Calculated properties

We ran rev-vdW-DF2 on CoGeH3 [Cmcm, No. 63] (P = 4 GPa) and found that its N(E) within ~0.2 eV of EF is 0.375 states/eV per atom. We ran PBE+U on B2Co2MnO6 [Pnnm, No. 58] and found that its ΔHf is -2.12 eV atom⁻¹. We ran PET-MAD-S 1.6 (machine-learned potential) on the cadmium zinc tungsten oxide CdZnW2O8 [P2, No. 3] (+1.2% [100] uniaxial strain) and found that its volume per atom is 11.8 Å^3/atom. We ran PBEsol on Mo2Cu [Fm-3m] and found that its N(E) within ~0.2 eV of EF is 0.909 states/eV per atom and its mean carrier speed at the Fermi energy is 4.537 10⁵ m/s. We ran rev-vdW-DF2 on the tin cadmium oxide SnCdO2 [P4/nmm, No. 129] and found that its volume per atom is 16.4 Å^3/atom. We ran MACE-MPA-0+D3(BJ) (machine-learned potential) on Al2NP [R3m, No. 160] (under +2.25% shear between [0001] and [1-100]) and found that its total energy per atom referenced to zero strain is 1.201 meV per atom and its shear stress τ is 1.159 GPa. We ran PBEsol on a sheet of GaInSSe (-1.5% in-plane biaxial strain) and found that its calculated minimum direct band gap is 1.357 eV. When CNTi2 [P4/mmm, No. 123] (+2% [100] uniaxial strain) is calculated with PBEsol, the DOS(EF) is 0.312 states/eV per atom, the mean carrier speed at the Fermi energy is 6.046 10⁵ m/s, the total energy per atom referenced to zero strain is 5.648 meV per atom and the longitudinal stress in uniaxial tension (+) or compression (−) is 9.434 GPa. We ran r²SCAN on Ge2SSe3Sn2 [Pm, No. 6] ((001) plane strained biaxially by +3%) and found that its calculated minimum direct band gap is 1.349 eV. We ran PBE on TaNbP2 [Imm2] (+1% biaxial strain in the (001) plane) and found that its distance from Ta to its farthest first-shell neighbor is 2.559 Å and its out-of-plane strain ε⊥ for the (001) orientation is -0.899 %. When the lead strontium chloride Pb2SrCl6 [I4/mmm, No. 139] is calculated with PBE, the volume per atom is 34.5 Å^3/atom. When the cesium rubidium silver iodide CsRbAg4I6 [Amm2, No. 38] (+1.2% [010] uniaxial strain) is calculated with PBEsol, the conduction-band effective mass is 0.26 m_0. We ran r²SCAN on Ge5Si [I-4m2, No. 119] and found that its volume per atom is 22.4 Å^3/atom. When the hafnium zirconium oxide HfZr3O8 [C2/m, No. 12] is calculated with WC (remark: doubtful: it includes the strain energy of another functional's geometry), the ΔHf is -3.61 eV atom⁻¹. We ran r²SCAN on O2Si [Ima2, No. 46] (+2.25% biaxial strain in (100), no Poisson relaxation) (remark: doubtful) and found that its directional harmonic mean hole mass ⟨1/mh*⟩⁻¹ is 6.331 m_0. When In4S3Se3 [P2/m, No. 10] (+3% biaxial strain in (001), no Poisson relaxation) is calculated with r²SCAN+D4, the calculated minimum direct band gap is 0.625 eV.